{"formula": "sulfur-doped SnO₂ (P42/mnm) with [S_O] = 5.7×10²⁰ cm⁻³ (1.04% of that sublattice)", "case": "q = 0 dopants in a periodic supercell, undoped-host r2SCAN lattice parameters, site symmetry C_s, scalar-relativistic", "xc": "TASK on r2SCAN geometries", "remark": "not checked against measurements; another form is close in energy, and other methods may prefer it", "calculated mean energy of the in-gap impurity band above the valence band maximum [eV]": 0.43, "calculated bottom of the impurity band in the band gap, measured from the valence band maximum [eV]": 0.42, "calculated energy above the VBM of the top of the impurity band in the bandgap [eV]": 0.45, "filling fraction of the dopant-induced band in the gap [%]": 100, "S contribution to the impurity band in the band gap [%]": 48, "weight on the first coordination shell of S of the impurity band (IB) within the bandgap [%]": 3}